First-principles data

r²SCAN gives an O atom (bonded to 2 In and 2 Zn; 3.51 Å from the defect) at an O vacancy holding one H (charge -1; as H on metal; the missing O was bonded to 1 In, 1 Ga and 1 Zn; nearest metals Zn at 1.6 Å, In at 2.0 Å, Ga at 2.5 Å, Zn at 3.1 Å and Zn at 3.5 Å) in amorphous InGaZnO4 cooled from the melt at 270 K/ps (remark: such values missed their lab check; a learned potential made the glass; it may ionize in a larger cell; metals trap two of the electrons, and in HSE06 such forms are almost never as stable as charge +1; includes a lasting rearrangement of the glass) a ¹⁷O quadrupolar coupling constant C_Q of 2.93 MHz and an EFG asymmetry parameter η of 0.58.